Calculated properties

a-SiO2 slab with 4.1 surface OH per nm², reaction OH* + Hacac → acac* + H2O (Hacac = acetylacetone (enol)), 1.45 nm² cell, gas at 10 Pa | transition-state theory on optB88-vdW//r²SCAN+rVV10 (remark: not checked against measurements; one patch of a glass that a learned potential made; the slab has a lower form) | kB T² d ln k_des/dT for the gaseous product at 250 °C: 0.33 eV | log10 k_des (k_des in s⁻¹) for the gaseous product at 250 °C: 12.8
a-InGaZnO4 obtained at a quenching rate of 270 K ps⁻¹, O atom (neighbours Ga at 1.93 Å (which has 6 O), Ga at 1.95 Å (5 O), In at 2.18 Å (5 O)), defect-free, quenched sample 1, 1 eV broadening, energy scale calibrated to ZnO's measured peak | LAK with a full core hole on r²SCAN geometries (remark: such values missed their lab check; a learned potential made the glass) | E_onset (O K-edge, σ = 0.25 Mb): 531.73 eV | normalized first moment of the O K-edge XAS spectrum over 528–548 eV: 538.96 eV | O K-edge XAS peak position (1st of 5 peaks): 533.6 eV | E_peak (O K-edge XAS, 2nd of 5 peaks): 536.7 eV | O K-edge absorption peak energy (3rd of 5 peaks): 539.9 eV | O K-edge XANES peak energy (peak 4 of 5): 545.6 eV